Computed values

SevenNet-l3i5 (machine-learned potential) predicts that a neutral tin vacancy (VSn) in Hf-Ni-Sn compound HfNi6Sn (P4/mmm) (32-atom cell, from the pure elements) has a defect formation enthalpy ΔH_f of 2.5 eV.
HISS predicts that a (11-20)-oriented surface of BaCdOS (P63mc) (8.3 Å film) has a calculated minimum direct band gap of 3.678 eV.
r²SCAN gives a (100) film of Pb4CdTe5 (about 8 Å thick ({322} on the underlying cubic axes), with S for the outermost Te) an EA of 4.0 eV.
GGA-PBEsol predicts that Li substituting for Mg in MgYSn2 (P4/mmm) (1 in 8) has a density of states N(E) averaged over approximately E_F ± 0.4 eV of 0.482 states/eV per atom.
OFR2 predicts that Se substituting for Te (site 2 of 2) in In4SbTe3 (I4/mmm) (1 in 12) has a density of states N(E) averaged over approximately E_F ± 0.4 eV of 0.352 states/eV per atom.
rev-vdW-DF2 predicts that barium palladium gold germanide (BaPdAuGe2) (Cmme) has a density of states N(E) averaged over approximately E_F ± 0.4 eV of 0.518 states/eV per atom.
DFT-LDA gives AgNCO (Cmcm) (remark: doubtful: it includes the strain energy of another functional's geometry) a formation energy per atom of 0.3 eV atom⁻¹.
r2SCAN+D3(BJ) gives N substituting for O in MoOCl4 (I4) (1 in 4) a ΔE_sub of 4.3 eV.
r²SCAN predicts that a neutral Au interstitial in Au2InAl3 (P-4m2) (24-atom cell) has a density of states N(E) averaged over approximately E_F ± 0.4 eV of 0.241 states/eV per atom.
HSE predicts that a neutral scandium vacancy (VSc) in Sc-Pd-In compound ScPd5In2 (I4/mmm) (32-atom cell) has a density of states N(E) averaged over approximately E_F ± 0.4 eV of 0.326 states/eV per atom.
DFT-LDA predicts that a (10-10)-oriented surface of Y-Rh-Ni-In compound Y3Rh2NiIn3 (P-62m) (19.3 Å film) (remark: doubtful: it includes the strain energy of another functional's geometry) has an E_surf of 1.7 J/m².
OFR2 predicts that titanium on the tantalum site (TiTa) (site 1 of 2) in Ta-Mo compound Ta4Mo3 (R-3m) (1 in 16) has a density of states N(E) averaged over approximately E_F ± 0.4 eV of 0.847 states/eV per atom.